sodium tetrathioarsenate (#114), biaxially strained by -1.2% in the (100) plane by HSE06@PBE → computed smallest direct gap 2.484 eV
zinc-blende aluminium arsenide by HSE06@PBE → computed smallest direct gap 2.773 eV [experimental value: smallest direct gap 3.13 eV (Gamma-Gamma)]